First-principles data

PBE predicts that SnMn3N (P-4m2, No. 115) (remark: doubtful) has an enthalpy of formation of -0.2 eV/atom. LDA gives InSc3YN5 (Cm, No. 8) an enthalpy of formation of -1.8 eV/atom. optB88-vdW gives WSnO5 (I4mm, No. 107) an enthalpy of formation of -1.8 eV/atom. MACE-MPA-0 (machine-learned potential) predicts that ordered CuIn0.5Al0.5Se2 (P-3m1, No. 164) has an enthalpy of formation of -0.4 eV/atom. r2SCAN gives Fe2BaP2Br2 (C2/m, No. 12) (remark: doubtful: it includes the strain energy of another functional's geometry) an enthalpy of formation of -0.6 eV/atom. PBE gives Ge2InSb3Se8 (C222, No. 21) (remark: doubtful: it includes the strain energy of another functional's geometry) an enthalpy of formation of -0.1 eV/atom. LDA predicts that VTi3O8 (Cm, No. 8) (remark: doubtful: it includes the strain energy of another functional's geometry) has an enthalpy of formation of -3.3 eV/atom. PBE gives ScAlO3 (Cc) an enthalpy of formation of -3.2 eV/atom. SCAN predicts that W3Cu (P2/m) (remark: doubtful: it includes the strain energy of another functional's geometry) has an enthalpy of formation of 0.3 eV/atom. PBE gives Mg3Be3Zn2S8 (C2/m) an enthalpy of formation of -0.8 eV/atom. PBEsol gives NbHfSn2O6 (P4/mmm, No. 123) an enthalpy of formation of -2.3 eV/atom. PBE+D3(BJ) gives WMoS2Te2 (P-6m2) an enthalpy of formation of -0.5 eV/atom. vdW-DF-cx predicts that ReWTaP3 (Cm, No. 8) has an enthalpy of formation of -0.5 eV/atom. rev-vdW-DF2 gives SnCdMg2Se4 (Pmm2, No. 25) an enthalpy of formation of -0.5 eV/atom. PBE gives niobium arsenide (P63mc, No. 186) an enthalpy of formation of 0.1 eV/atom. PBEsol predicts that Sc3BBi (Pm-3m) has an enthalpy of formation of -0.6 eV/atom. rSCAN gives aluminum nitride an enthalpy of formation of -1.6 eV/atom. Experiment gives it a formation enthalpy of -76.5 kcal/mol, or -1.66 eV/atom (298 K). rSCAN predicts that ordered Zr0.75Hf0.25O2 (R-3m, No. 166) (remark: doubtful: it includes the strain energy of another functional's geometry) has an enthalpy of formation of -3.8 eV/atom. PBE+D4 predicts that magnesium orthosilicate (P-3m1, No. 164) (P-3m1 before relaxation) (remark: doubtful: it includes the strain energy of another functional's geometry) has an enthalpy of formation of -2.8 eV/atom. Experiment gives Mg2SiO4 (olivine, Pnma) a formation enthalpy of -508.2 kcal/mol (298 K). PBEsol gives WSiC2 (P63mc, No. 186) (remark: doubtful: it includes the strain energy of another functional's geometry) an enthalpy of formation of 0.3 eV/atom. PBE predicts that ordered CdS0.25Se0.5Te0.25 (P3m1, No. 156) has an enthalpy of formation of -0.6 eV/atom. PBE+D3(BJ) predicts that SnTiS4 (P-3m1, No. 164) has an enthalpy of formation of -0.9 eV/atom. LDA gives ordered Mg0.5Zn0.5Se (P63mc, No. 186) an enthalpy of formation of -0.9 eV/atom. LDA gives ordered AlSb0.5As0.5 (Pmn21, No. 31) an enthalpy of formation of -0.3 eV/atom.